Relaxed structures from a DFT study of these cases:
- interstitial O in ZrB2 (P6/mmm)
- a neutral B vacancy in ZrB2 (P6/mmm)
- O trapped at a vacancy of B in ZrB2 (P6/mmm)
- a neutral Zr vacancy in ZrB2 (P6/mmm)
- O trapped at a vacancy of Zr in ZrB2 (P6/mmm)
- O migration by the interstitial mechanism in ZrB2 (P6/mmm)

They can include metastable forms, forms that only their symmetry keeps from distorting, and reference structures, such as a clean host or a free molecule. Many lattices were held, and may come from another functional. Learned potentials proposed many of the starting structures, and made any amorphous part.

A supercell (128 B, 1 O and 64 Zr atoms), relaxed in r2SCAN:
193
Lattice="6.3352 -10.9729 0 -12.6704 0 0 0 0 -14.2039" pbc="T T T"
Zr -6.337 0 -14.202
Zr -3.167 0 -14.202
B -4.753 -9.705 -12.512
B -11.087 -1.268 -12.512
B -1.611 -10.053 -12.434
B 1.582 -10.058 -12.431
B 4.775 -10.053 -12.434
B -0.006 -9.146 -12.429
B 3.172 -9.145 -12.429
B -6.356 -9.043 -12.437
B -3.148 -9.041 -12.435
B -6.357 -7.271 -12.434
B -3.149 -7.27 -12.434
B -0.003 -7.318 -12.43
B 3.167 -7.318 -12.43
B -7.921 -6.389 -12.429
B -4.751 -6.375 -12.438
B -1.582 -6.389 -12.43
B 1.583 -6.411 -12.43
B -7.918 -4.584 -12.429
B -4.753 -4.562 -12.43
B -1.587 -4.584 -12.43
B 1.583 -4.598 -12.438
B -9.482 -3.702 -12.434
B -6.336 -3.655 -12.43
B -3.166 -3.655 -12.43
B -0.02 -3.702 -12.434
B -9.483 -1.931 -12.437
B -0.022 -1.931 -12.436
B -6.341 -1.827 -12.429
B -3.163 -1.827 -12.429
B -7.944 -0.92 -12.433
B -4.751 -0.914 -12.431
B -1.559 -0.92 -12.434
O -11.085 0 -11.893
Zr 1.583 -8.232 -10.651
Zr -4.752 -2.74 -10.651
Zr -3.168 0.001 -10.65
Zr -7.923 -8.219 -10.644
Zr -4.752 -8.16 -10.621
Zr -1.582 -8.22 -10.644
Zr -6.337 -5.473 -10.647
Zr -3.167 -5.473 -10.645
Zr -0.003 -5.5 -10.645
Zr 3.168 -5.5 -10.646
Zr -7.916 -2.753 -10.643
Zr -1.587 -2.753 -10.644
Zr 1.584 -2.813 -10.621
Zr -9.454 0 -10.563
Zr -6.336 0 -10.65
Zr -0.049 0.001 -10.564
B -1.571 -10.052 -8.862
B 1.583 -10.057 -8.87
B 4.736 -10.052 -8.862
B -4.752 -10.049 -8.877
B -6.339 -9.132 -8.86
B -3.164 -9.132 -8.859
B 0.005 -9.143 -8.867
B 3.163 -9.143 -8.868
B -6.344 -7.304 -8.863
B -3.162 -7.305 -8.863
B 0.001 -7.316 -8.869
B 3.164 -7.316 -8.868
B -7.92 -6.399 -8.867
B -4.752 -6.387 -8.864
B -1.583 -6.399 -8.867
B 1.584 -6.406 -8.868
B -7.92 -4.574 -8.867
B -4.753 -4.566 -8.869
B -1.586 -4.573 -8.867
B 1.583 -4.585 -8.864
B -9.496 -3.668 -8.863
B -6.333 -3.656 -8.868
B -3.17 -3.656 -8.869
B -0.007 -3.667 -8.863
B -9.5 -1.841 -8.86
B -6.332 -1.83 -8.868
B -3.174 -1.829 -8.867
B -0.005 -1.841 -8.859
B -11.086 -0.923 -8.877
B -7.905 -0.921 -8.862
B -4.752 -0.915 -8.87
B -1.597 -0.92 -8.862
Zr -4.752 -8.225 -7.098
Zr -1.582 -8.229 -7.097
Zr 1.583 -8.232 -7.097
Zr 4.749 -8.229 -7.097
Zr -6.336 -5.484 -7.095
Zr -3.169 -5.484 -7.095
Zr 0 -5.489 -7.095
Zr 3.167 -5.489 -7.095
Zr -7.918 -2.744 -7.097
Zr -4.752 -2.74 -7.097
Zr -1.587 -2.743 -7.097
Zr 1.583 -2.747 -7.098
Zr -9.503 0.001 -7.104
Zr -6.331 0 -7.09
Zr -3.173 0 -7.091
Zr -0.001 0 -7.104
B -4.753 -10.057 -5.328
B -1.585 -10.058 -5.326
B 1.582 -10.058 -5.322
B 4.75 -10.058 -5.325
B -6.335 -9.144 -5.326
B -3.168 -9.144 -5.325
B 0 -9.145 -5.324
B 3.168 -9.145 -5.324
B -6.337 -7.314 -5.326
B -3.168 -7.314 -5.327
B -0.001 -7.316 -5.323
B 3.166 -7.316 -5.324
B -7.919 -6.401 -5.325
B -4.751 -6.4 -5.327
B -1.584 -6.401 -5.325
B 1.583 -6.403 -5.325
B -7.92 -4.571 -5.324
B -4.752 -4.57 -5.325
B -1.585 -4.571 -5.325
B 1.582 -4.572 -5.327
B -9.502 -3.659 -5.326
B -6.335 -3.656 -5.324
B -3.168 -3.656 -5.323
B -0.001 -3.659 -5.327
B -9.504 -1.828 -5.326
B -6.337 -1.827 -5.324
B -3.169 -1.828 -5.324
B -0.001 -1.828 -5.325
B -11.087 -0.915 -5.328
B -7.919 -0.914 -5.325
B -4.751 -0.914 -5.322
B -1.584 -0.914 -5.326
Zr -4.752 -8.227 -3.554
Zr -1.585 -8.229 -3.553
Zr 1.583 -8.233 -3.553
Zr 4.751 -8.229 -3.553
Zr -6.336 -5.483 -3.556
Zr -3.168 -5.483 -3.555
Zr -0.001 -5.489 -3.555
Zr 3.167 -5.489 -3.556
Zr -7.92 -2.743 -3.553
Zr -4.753 -2.74 -3.553
Zr -1.584 -2.743 -3.553
Zr 1.583 -2.745 -3.554
Zr -9.502 0.001 -3.553
Zr -6.336 0 -3.55
Zr -3.168 0 -3.55
Zr -0.002 0 -3.553
B -4.753 -10.056 -1.793
B -1.585 -10.058 -1.781
B 1.582 -10.059 -1.777
B 4.749 -10.058 -1.781
B -6.336 -9.141 -1.779
B -3.168 -9.142 -1.779
B 0.001 -9.146 -1.779
B 3.166 -9.146 -1.779
B -6.341 -7.305 -1.789
B -3.164 -7.304 -1.79
B 0 -7.318 -1.782
B 3.164 -7.317 -1.784
B -7.92 -6.399 -1.786
B -4.751 -6.388 -1.794
B -1.584 -6.399 -1.786
B 1.584 -6.409 -1.783
B -7.92 -4.574 -1.786
B -4.753 -4.564 -1.783
B -1.585 -4.574 -1.786
B 1.582 -4.584 -1.794
B -9.498 -3.668 -1.789
B -6.333 -3.655 -1.784
B -3.169 -3.655 -1.782
B -0.005 -3.668 -1.79
B -9.503 -1.831 -1.779
B -6.335 -1.826 -1.779
B -3.171 -1.826 -1.779
B -0.002 -1.831 -1.779
B -11.087 -0.917 -1.794
B -7.919 -0.915 -1.78
B -4.752 -0.913 -1.777
B -1.585 -0.914 -1.781
Zr 6.32 -10.971 -0.046
Zr -4.752 -8.192 -0.05
Zr -1.579 -8.217 -0.01
Zr 1.583 -8.233 -0.002
Zr 4.745 -8.216 -0.011
Zr -6.336 -5.476 -0.009
Zr -3.168 -5.476 -0.011
Zr -0.001 -5.497 -0.011
Zr 3.167 -5.497 -0.009
Zr -7.914 -2.756 -0.011
Zr -1.59 -2.755 -0.01
Zr 1.583 -2.781 -0.05
Zr -4.752 -2.74 -0.002
Zr -9.489 -0.001 -0.045

A supercell (128 B, 1 O and 64 Zr atoms), relaxed in r2SCAN:
193
Lattice="6.3352 -10.9729 0 -12.6704 0 0 0 0 -14.2039" pbc="T T T"
Zr -7.912 -8.234 -14.202
Zr -1.592 -8.234 -14.201
Zr -11.087 -2.733 -14.201
O -4.75 -10.061 -13.716
B 1.582 -10.055 -12.419
B -1.567 -10.049 -12.408
B 4.731 -10.049 -12.409
B 0.011 -9.144 -12.419
B 3.155 -9.145 -12.419
B -6.353 -7.302 -12.409
B -3.152 -7.303 -12.409
B 0.003 -7.312 -12.425
B 3.162 -7.312 -12.426
B -7.925 -6.39 -12.419
B -4.752 -6.393 -12.43
B -1.579 -6.39 -12.419
B 1.583 -6.401 -12.422
B -7.923 -4.572 -12.419
B -4.752 -4.569 -12.423
B -1.583 -4.572 -12.42
B 1.582 -4.576 -12.425
B -9.497 -3.667 -12.419
B -6.334 -3.657 -12.42
B -3.169 -3.657 -12.42
B -0.006 -3.667 -12.419
B -9.502 -1.848 -12.409
B -6.334 -1.829 -12.424
B -3.171 -1.829 -12.423
B -0.003 -1.848 -12.409
B -7.912 -0.919 -12.43
B -4.752 -0.916 -12.42
B -1.591 -0.918 -12.431
B -4.751 -10.058 -12.291
B -6.434 -9.086 -12.282
B -3.069 -9.087 -12.28
B -11.087 -1.029 -12.279
Zr -4.752 -8.222 -10.647
Zr -1.563 -8.218 -10.628
Zr 1.583 -8.228 -10.645
Zr 4.729 -8.217 -10.628
Zr -6.338 -5.481 -10.645
Zr -3.167 -5.481 -10.646
Zr 0 -5.486 -10.645
Zr 3.166 -5.487 -10.645
Zr 1.584 -2.767 -10.628
Zr -7.916 -2.747 -10.645
Zr -4.753 -2.742 -10.65
Zr -1.588 -2.746 -10.646
Zr -9.497 -0.004 -10.645
Zr -6.331 0 -10.645
Zr -3.173 0 -10.645
Zr -0.007 -0.003 -10.647
B -4.753 -10.058 -8.878
B -1.583 -10.057 -8.872
B 1.583 -10.057 -8.872
B 4.747 -10.057 -8.872
B -6.337 -9.143 -8.867
B -3.165 -9.143 -8.866
B 0.005 -9.145 -8.867
B 3.163 -9.145 -8.867
B -6.338 -7.312 -8.872
B -3.167 -7.312 -8.872
B 0.004 -7.311 -8.866
B 3.161 -7.311 -8.867
B -7.92 -6.396 -8.867
B -4.751 -6.396 -8.872
B -1.583 -6.396 -8.866
B 1.583 -6.401 -8.865
B -7.92 -4.572 -8.872
B -4.752 -4.57 -8.875
B -1.585 -4.571 -8.872
B 1.582 -4.578 -8.866
B -9.499 -3.661 -8.867
B -6.334 -3.657 -8.873
B -3.169 -3.657 -8.873
B -0.004 -3.661 -8.866
B -9.503 -1.831 -8.872
B -6.335 -1.829 -8.875
B -3.17 -1.829 -8.875
B -0.002 -1.831 -8.872
B -11.086 -0.917 -8.866
B -7.915 -0.917 -8.871
B -4.752 -0.916 -8.873
B -1.587 -0.917 -8.872
Zr -4.751 -8.227 -7.104
Zr -1.582 -8.228 -7.1
Zr 1.583 -8.229 -7.097
Zr 4.749 -8.228 -7.101
Zr -6.336 -5.485 -7.102
Zr -3.168 -5.484 -7.101
Zr -0.001 -5.486 -7.096
Zr 3.167 -5.486 -7.097
Zr -7.918 -2.744 -7.102
Zr -4.752 -2.743 -7.105
Zr -1.586 -2.744 -7.101
Zr 1.583 -2.745 -7.1
Zr -9.501 -0.001 -7.105
Zr -6.334 0 -7.102
Zr -3.169 0 -7.102
Zr -0.003 -0.002 -7.104
B -4.753 -10.058 -5.344
B -1.581 -10.057 -5.335
B 1.583 -10.056 -5.332
B 4.746 -10.057 -5.334
B -6.337 -9.143 -5.333
B -3.166 -9.143 -5.333
B 0.002 -9.143 -5.328
B 3.166 -9.143 -5.329
B -6.339 -7.311 -5.334
B -3.166 -7.311 -5.334
B 0 -7.314 -5.326
B 3.165 -7.314 -5.326
B -7.921 -6.4 -5.329
B -4.752 -6.398 -5.335
B -1.582 -6.4 -5.329
B 1.584 -6.401 -5.326
B -7.921 -4.572 -5.332
B -4.753 -4.571 -5.333
B -1.584 -4.572 -5.332
B 1.583 -4.573 -5.326
B -9.503 -3.66 -5.328
B -6.334 -3.657 -5.331
B -3.169 -3.657 -5.331
B 0 -3.659 -5.329
B -9.503 -1.832 -5.335
B -6.336 -1.829 -5.334
B -3.169 -1.829 -5.333
B -0.003 -1.832 -5.334
B -11.087 -0.916 -5.333
B -7.917 -0.916 -5.334
B -4.751 -0.915 -5.331
B -1.587 -0.916 -5.335
Zr -4.752 -8.222 -3.582
Zr -1.583 -8.229 -3.558
Zr 1.583 -8.229 -3.552
Zr 4.749 -8.228 -3.558
Zr -6.339 -5.482 -3.562
Zr -3.166 -5.482 -3.561
Zr 0 -5.487 -3.552
Zr 3.167 -5.486 -3.552
Zr -7.917 -2.748 -3.561
Zr -4.752 -2.743 -3.562
Zr -1.587 -2.747 -3.561
Zr 1.583 -2.745 -3.558
Zr -9.497 -0.003 -3.581
Zr -6.33 0.001 -3.561
Zr -3.173 0.001 -3.562
Zr -0.007 -0.003 -3.582
B -4.753 -10.057 -1.941
B -1.574 -10.061 -1.792
B 1.583 -10.057 -1.784
B 4.739 -10.062 -1.791
B -6.331 -9.147 -1.796
B -3.173 -9.147 -1.796
B 0.002 -9.144 -1.78
B 3.166 -9.144 -1.781
B -6.338 -7.304 -1.791
B -3.167 -7.303 -1.791
B -0.003 -7.315 -1.778
B 3.168 -7.315 -1.778
B -7.92 -6.399 -1.781
B -4.751 -6.38 -1.806
B -1.584 -6.398 -1.781
B 1.583 -6.401 -1.774
B -7.921 -4.572 -1.784
B -4.752 -4.563 -1.79
B -1.584 -4.572 -1.784
B 1.582 -4.57 -1.778
B -9.502 -3.659 -1.78
B -6.332 -3.657 -1.785
B -3.17 -3.657 -1.785
B -0.002 -3.659 -1.781
B -9.495 -1.836 -1.791
B -6.328 -1.833 -1.789
B -3.176 -1.833 -1.79
B -0.01 -1.836 -1.792
B -11.087 -0.908 -1.796
B -7.9 -0.925 -1.806
B -4.751 -0.917 -1.786
B -1.602 -0.926 -1.806
Zr 1.583 -8.228 0
Zr -4.755 -8.12 -0.045
Zr -6.344 -5.473 -0.001
Zr -3.162 -5.474 -0.001
Zr 0.001 -5.487 -0.001
Zr 3.166 -5.487 0
Zr -7.911 -2.757 -0.002
Zr -1.592 -2.755 -0.001
Zr -4.752 -2.743 -0.002
Zr -9.406 -0.056 -0.046
Zr -0.098 -0.053 -0.046
Zr -6.32 0 -0.002
Zr -3.184 0.001 -0.001

A supercell (127 B, 1 O and 64 Zr atoms), relaxed in r2SCAN:
192
Lattice="6.3352 -10.9729 0 -12.6704 0 0 0 0 -14.2039" pbc="T T T"
Zr 0.002 -10.97 -14.197
Zr -3.124 -10.948 -14.174
Zr -4.748 -8.223 -14.196
Zr -1.58 -8.229 -14.195
Zr 1.584 -8.229 -14.202
Zr -6.339 -5.488 -14.202
Zr -7.912 -2.743 -14.197
B -0.006 -1.831 -12.472
B -11.088 -0.915 -12.454
B -4.755 -10.061 -12.438
B -1.578 -10.053 -12.414
B 1.584 -10.057 -12.426
B 4.756 -10.065 -12.448
B -6.335 -9.148 -12.435
B -3.166 -9.138 -12.42
B 0.003 -9.143 -12.42
B 3.17 -9.143 -12.43
B -6.338 -7.316 -12.429
B -3.167 -7.313 -12.422
B 0 -7.314 -12.426
B 3.167 -7.314 -12.429
B -7.92 -6.402 -12.43
B -4.754 -6.401 -12.425
B -1.586 -6.4 -12.423
B 1.585 -6.399 -12.43
B -7.923 -4.572 -12.429
B -4.755 -4.572 -12.426
B -1.583 -4.571 -12.437
B 1.58 -4.563 -12.447
B -9.507 -3.655 -12.436
B -6.336 -3.66 -12.424
B -3.166 -3.656 -12.44
B -0.004 -3.658 -12.443
B -9.507 -1.829 -12.438
B -6.333 -1.829 -12.423
B -3.167 -1.827 -12.438
B -7.913 -0.916 -12.42
B -4.752 -0.917 -12.424
B -1.587 -0.918 -12.444
Zr -4.755 -8.234 -10.656
Zr 1.586 -8.227 -10.653
Zr 4.752 -8.231 -10.655
Zr -6.337 -5.487 -10.655
Zr -3.169 -5.485 -10.653
Zr 0.001 -5.481 -10.653
Zr 3.166 -5.484 -10.655
Zr -7.924 -2.744 -10.655
Zr -4.751 -2.745 -10.653
Zr -1.581 -2.741 -10.662
Zr 1.58 -2.742 -10.665
Zr -9.506 -0.001 -10.653
Zr -3.164 -0.001 -10.654
Zr -0.001 -0.003 -10.665
Zr -1.583 -8.227 -10.649
Zr -6.333 0 -10.65
B -4.754 -10.061 -8.877
B -1.586 -10.059 -8.877
B 1.585 -10.058 -8.877
B 4.754 -10.06 -8.877
B -6.336 -9.148 -8.877
B -3.169 -9.145 -8.877
B -0.001 -9.145 -8.877
B 3.17 -9.144 -8.877
B -6.337 -7.316 -8.877
B -3.17 -7.313 -8.877
B -0.001 -7.313 -8.877
B 3.169 -7.314 -8.877
B -7.921 -6.402 -8.877
B -4.751 -6.4 -8.877
B -1.584 -6.399 -8.877
B 1.585 -6.399 -8.877
B -7.922 -4.571 -8.877
B -4.752 -4.572 -8.877
B -1.583 -4.569 -8.877
B 1.584 -4.567 -8.877
B -9.506 -3.657 -8.877
B -6.334 -3.658 -8.877
B -3.165 -3.656 -8.877
B 0 -3.655 -8.877
B -9.506 -1.829 -8.877
B -6.337 -1.83 -8.877
B -3.166 -1.828 -8.877
B 0 -1.828 -8.877
B -11.088 -0.915 -8.877
B -7.92 -0.916 -8.877
B -4.749 -0.916 -8.877
B -1.582 -0.915 -8.877
Zr -4.755 -8.234 -7.099
Zr -1.583 -8.227 -7.106
Zr 1.586 -8.227 -7.101
Zr 4.752 -8.231 -7.099
Zr -6.337 -5.487 -7.1
Zr -3.169 -5.485 -7.102
Zr 0.001 -5.481 -7.102
Zr 3.166 -5.484 -7.1
Zr -7.924 -2.744 -7.1
Zr -4.751 -2.745 -7.102
Zr -1.581 -2.741 -7.093
Zr 1.58 -2.742 -7.09
Zr -9.506 -0.001 -7.102
Zr -6.333 0 -7.105
Zr -3.164 -0.001 -7.101
Zr -0.001 -0.003 -7.09
B -4.755 -10.061 -5.317
B -1.578 -10.053 -5.341
B 1.584 -10.057 -5.329
B 4.756 -10.065 -5.307
B -6.334 -9.148 -5.32
B -3.166 -9.138 -5.335
B 0.003 -9.143 -5.335
B 3.17 -9.143 -5.325
B -6.338 -7.316 -5.326
B -3.167 -7.313 -5.333
B 0 -7.314 -5.329
B 3.167 -7.314 -5.326
B -7.92 -6.402 -5.325
B -4.754 -6.401 -5.33
B -1.586 -6.4 -5.332
B 1.585 -6.399 -5.325
B -7.923 -4.572 -5.326
B -4.755 -4.572 -5.329
B -1.583 -4.571 -5.317
B 1.58 -4.563 -5.307
B -9.507 -3.655 -5.319
B -6.336 -3.66 -5.331
B -3.166 -3.656 -5.315
B -0.004 -3.658 -5.312
B -9.507 -1.829 -5.316
B -6.333 -1.829 -5.332
B -3.167 -1.827 -5.317
B -0.006 -1.831 -5.283
B -11.088 -0.915 -5.301
B -7.913 -0.916 -5.335
B -4.752 -0.917 -5.331
B -1.587 -0.918 -5.311
Zr 0.002 -10.97 -3.558
Zr -3.124 -10.948 -3.582
Zr -4.748 -8.223 -3.558
Zr -1.58 -8.229 -3.56
Zr 1.584 -8.229 -3.553
Zr -6.339 -5.488 -3.553
Zr -3.174 -5.492 -3.551
Zr -7.912 -2.743 -3.558
Zr -4.759 -2.745 -3.551
Zr 3.146 -10.971 -3.546
Zr 4.754 -8.239 -3.546
Zr -0.009 -5.505 -3.547
Zr 3.16 -5.479 -3.547
Zr -1.61 -2.757 -3.526
Zr 1.567 -2.732 -3.5
Zr 0.002 -0.019 -3.5
B 1.575 -10.055 -1.776
B 4.721 -10.068 -1.776
B -4.681 -9.988 -1.775
B -1.566 -10.047 -1.776
B -6.328 -9.149 -1.776
B -3.147 -9.114 -1.776
B 0.003 -9.142 -1.776
B 3.157 -9.128 -1.776
B -6.337 -7.317 -1.776
B -3.165 -7.317 -1.776
B -0.001 -7.323 -1.776
B 3.16 -7.319 -1.776
B -7.921 -6.402 -1.776
B -4.755 -6.406 -1.776
B -1.607 -6.428 -1.776
B 1.591 -6.418 -1.776
B -7.922 -4.572 -1.776
B -4.76 -4.577 -1.776
B -1.608 -4.619 -1.776
B 1.56 -4.591 -1.775
B -0.05 -3.854 -1.776
B -6.341 -3.659 -1.776
B -3.19 -3.671 -1.776
B -9.504 -3.649 -1.776
B -9.409 -1.802 -1.775
B -6.338 -1.824 -1.776
B -3.222 -1.822 -1.776
O 0.64 -1.455 -1.775
B -7.884 -0.913 -1.776
B -4.788 -0.921 -1.776
B -1.783 -0.858 -1.776
B -10.817 -0.757 -1.776
Zr 1.567 -2.732 -0.051
Zr 0.002 -0.019 -0.051
Zr 3.146 -10.971 -0.005
Zr 4.754 -8.239 -0.004
Zr -3.174 -5.492 0
Zr -0.009 -5.505 -0.004
Zr 3.16 -5.479 -0.004
Zr -1.61 -2.757 -0.025
Zr -4.759 -2.745 0

A supercell (128 B, 1 O and 63 Zr atoms), relaxed in r2SCAN:
192
Lattice="6.3352 -10.9729 0 -12.6704 0 0 0 0 -14.2039" pbc="T T T"
Zr -4.768 -8.271 -14.197
Zr 4.774 -8.268 -14.196
Zr -3.123 -0.008 -14.197
O -12.048 -1.051 -13.504
B -1.589 -10.053 -12.429
B 1.589 -10.059 -12.428
B 4.77 -10.081 -12.422
B -4.729 -9.982 -12.354
B -6.325 -9.172 -12.423
B 3.18 -9.151 -12.418
B -3.163 -9.12 -12.408
B 0.001 -9.14 -12.43
B -6.337 -7.329 -12.417
B -3.167 -7.307 -12.426
B -0.001 -7.31 -12.432
B 3.173 -7.325 -12.429
B -7.915 -6.411 -12.429
B -4.754 -6.406 -12.427
B -1.585 -6.393 -12.431
B 1.586 -6.399 -12.434
B -7.923 -4.574 -12.434
B -4.756 -4.571 -12.428
B -1.59 -4.561 -12.433
B 1.583 -4.566 -12.44
B -9.509 -3.655 -12.438
B -6.34 -3.657 -12.433
B -3.17 -3.652 -12.428
B -0.001 -3.643 -12.44
B -9.512 -1.82 -12.437
B -6.342 -1.824 -12.432
B -3.191 -1.822 -12.408
B -0.097 -1.781 -12.421
B -7.925 -0.906 -12.433
B -4.758 -0.913 -12.427
B -1.659 -0.899 -12.363
B -11.074 -0.807 -12.408
Zr -0.006 -10.968 -10.656
Zr 1.579 -8.222 -10.651
Zr -6.34 -5.48 -10.65
Zr -3.17 -5.478 -10.655
Zr -0.001 -5.475 -10.659
Zr 3.167 -5.486 -10.66
Zr -7.93 -2.737 -10.659
Zr -3.166 -10.955 -10.646
Zr 3.152 -10.967 -10.636
Zr 6.319 -10.945 -10.59
Zr -4.749 -8.213 -10.634
Zr -1.579 -8.217 -10.647
Zr 4.749 -8.228 -10.648
Zr -4.765 -2.74 -10.648
Zr -1.601 -2.736 -10.647
Zr 1.579 -2.735 -10.647
B -1.586 -10.053 -8.876
B 1.575 -10.052 -8.871
B 4.741 -10.05 -8.866
B -4.75 -10.048 -8.865
B -6.338 -9.133 -8.867
B -3.167 -9.135 -8.873
B -0.002 -9.14 -8.876
B 3.16 -9.137 -8.873
B -6.34 -7.305 -8.87
B -3.166 -7.305 -8.872
B -0.001 -7.309 -8.876
B 3.163 -7.309 -8.877
B -7.923 -6.396 -8.877
B -4.753 -6.392 -8.872
B -1.585 -6.393 -8.877
B 1.582 -6.395 -8.879
B -7.925 -4.567 -8.879
B -4.755 -4.568 -8.875
B -1.586 -4.567 -8.878
B 1.581 -4.567 -8.882
B -9.506 -3.654 -8.881
B -6.34 -3.656 -8.876
B -3.172 -3.654 -8.877
B -0.004 -3.655 -8.873
B -9.505 -1.824 -8.873
B -6.343 -1.824 -8.877
B -3.177 -1.825 -8.873
B -0.007 -1.825 -8.876
B -11.087 -0.909 -8.875
B -7.923 -0.911 -8.877
B -4.762 -0.913 -8.873
B -1.593 -0.912 -8.866
Zr -3.167 -10.969 -7.102
Zr -0.002 -10.971 -7.101
Zr 3.162 -10.971 -7.099
Zr 6.332 -10.97 -7.102
Zr -4.752 -8.226 -7.098
Zr -1.584 -8.225 -7.102
Zr 1.58 -8.228 -7.102
Zr 4.748 -8.226 -7.099
Zr -6.336 -5.483 -7.101
Zr -3.169 -5.485 -7.1
Zr -0.001 -5.486 -7.103
Zr 3.166 -5.486 -7.103
Zr -7.922 -2.742 -7.103
Zr -4.756 -2.742 -7.102
Zr -1.587 -2.742 -7.102
Zr 1.582 -2.743 -7.106
B -4.751 -10.058 -5.327
B -1.582 -10.058 -5.327
B 1.582 -10.059 -5.325
B 4.749 -10.059 -5.327
B -6.335 -9.144 -5.327
B -3.166 -9.143 -5.33
B 0.001 -9.146 -5.327
B 3.167 -9.146 -5.326
B -6.336 -7.315 -5.326
B -3.169 -7.316 -5.324
B -0.001 -7.316 -5.325
B 3.167 -7.317 -5.327
B -7.919 -6.404 -5.327
B -4.752 -6.402 -5.325
B -1.586 -6.402 -5.329
B 1.585 -6.404 -5.329
B -7.92 -4.574 -5.329
B -4.753 -4.574 -5.327
B -1.587 -4.575 -5.329
B 1.584 -4.576 -5.333
B -9.501 -3.662 -5.333
B -6.335 -3.66 -5.325
B -3.171 -3.661 -5.327
B -0.002 -3.662 -5.332
B -9.501 -1.83 -5.332
B -6.336 -1.828 -5.327
B -3.172 -1.83 -5.33
B -0.002 -1.832 -5.334
B -11.085 -0.916 -5.335
B -7.916 -0.916 -5.329
B -4.752 -0.916 -5.324
B -1.586 -0.916 -5.328
Zr -1.582 -8.231 -3.552
Zr 1.585 -8.234 -3.551
Zr -6.334 -5.49 -3.552
Zr 0.001 -5.495 -3.558
Zr 3.172 -5.498 -3.554
Zr 1.588 -2.751 -3.575
Zr -7.914 -2.75 -3.557
Zr -4.754 -2.746 -3.552
Zr -1.587 -2.746 -3.562
Zr -9.501 -0.001 -3.562
Zr 0 -0.004 -3.574
Zr -4.754 -8.238 -3.548
Zr 4.754 -8.237 -3.548
Zr -3.17 -5.492 -3.548
Zr -6.332 -0.002 -3.546
Zr -3.161 -0.003 -3.548
B -11.089 -0.923 -1.85
B -4.771 -10.091 -1.764
B -1.59 -10.062 -1.771
B 1.596 -10.065 -1.773
B 4.781 -10.082 -1.765
B -6.332 -9.184 -1.762
B -3.177 -9.153 -1.787
B 3.187 -9.16 -1.776
B 0.005 -9.148 -1.775
B -6.333 -7.34 -1.776
B -3.175 -7.326 -1.774
B 0.002 -7.32 -1.777
B 3.177 -7.33 -1.775
B -7.913 -6.418 -1.775
B -4.754 -6.416 -1.773
B -1.584 -6.404 -1.777
B 1.587 -6.411 -1.779
B -7.915 -4.581 -1.779
B -4.753 -4.579 -1.776
B -1.583 -4.571 -1.783
B 1.584 -4.577 -1.79
B -9.502 -3.663 -1.79
B -6.334 -3.663 -1.777
B -3.163 -3.657 -1.773
B -0.003 -3.651 -1.803
B -9.512 -1.823 -1.799
B -6.336 -1.831 -1.775
B -3.158 -1.827 -1.787
B 0.006 -1.832 -1.845
B -7.924 -0.916 -1.78
B -4.74 -0.916 -1.773
B -1.546 -0.916 -1.762
Zr 1.594 -2.767 -0.063
Zr -3.181 -10.956 -0.014
Zr -1.588 -8.23 -0.002
Zr 1.593 -8.237 0
Zr -6.335 -5.499 0
Zr -3.17 -5.487 -0.002
Zr 0.001 -5.481 -0.007
Zr 3.173 -5.498 -0.004
Zr -7.926 -2.743 -0.006
Zr -4.75 -2.743 -0.003
Zr -1.597 -2.727 -0.017
Zr -6.335 0.001 -0.002
